We ran PBE on VAlN (P4/nmm) and found that its formation energy from the elements is -0.61 eV atom⁻¹.

When BiNbTe4 (P-6m2) is calculated with PET-OMat-S (machine-learned potential) (remark: doubtful: it includes the strain energy of another functional's geometry), the formation energy from the elements is -0.11 eV atom⁻¹.

We ran r²SCAN on Ge5Se2Te3 (R-3m) and found that its formation energy from the elements is -0.05 eV atom⁻¹.

When ZrSiC2 (P3m1) is calculated with revPBE (remark: doubtful: it includes the strain energy of another functional's geometry), the formation energy from the elements is -0.10 eV atom⁻¹.

When Si2C3 (R3m) is calculated with PET-MAD-S 1.6 (machine-learned potential), the formation energy from the elements is 0.40 eV atom⁻¹.

When the Au-Al compound AuAl (Pm-3m) is calculated with LDA, the formation energy from the elements is -0.31 eV atom⁻¹. When AuAl (phase not stated) is measured, the formation enthalpy is -77.4 kJ/mol (assumed ordered).

When Si2Sb2O (I4/mmm) is calculated with PBE, the formation energy from the elements is -0.38 eV atom⁻¹.

When the Pt-Au compound Pt3Au (Pm-3m) is calculated with PET-OMat-S (machine-learned potential), the formation energy from the elements is 0.05 eV atom⁻¹.

We ran PBE on the Mn-Co-Ni compound MnCoNi6 (P4/mmm) (remark: doubtful: it includes the strain energy of another functional's geometry) and found that its formation energy from the elements is -0.03 eV atom⁻¹.

We ran PBEsol on ferruccite (sodium tetrafluoroborate) (Cmcm) and found that its formation energy from the elements is -2.98 eV atom⁻¹. In experiments on it, the formation enthalpy is -1774 kJ/mol (single crystal, 298 K).

When LaPt2GePb (Pmm2) is calculated with LDA (remark: doubtful: it includes the strain energy of another functional's geometry), the formation energy from the elements is -0.72 eV atom⁻¹.

When the cesium rubidium iron arsenide CsRbFe4As4 (Cmmm) is calculated with PBE, the formation energy from the elements is -0.27 eV atom⁻¹.

When the potassium nickel titanium fluoride KNiTiF7 (Cmcm) is calculated with PBE+U, the formation energy from the elements is -3.18 eV atom⁻¹.

We ran PBEsol on the platinum silicide Pt2Si3 (P63/mmc) and found that its formation energy from the elements is -0.59 eV atom⁻¹.

When the tin oxide Sn4O5 (I4/m) is calculated with LDA, the formation energy from the elements is -1.08 eV atom⁻¹.

When the hafnium zirconium selenide HfZrSe4 (P-4m2) is calculated with SevenNet-0 (machine-learned potential), the formation energy from the elements is -1.16 eV atom⁻¹.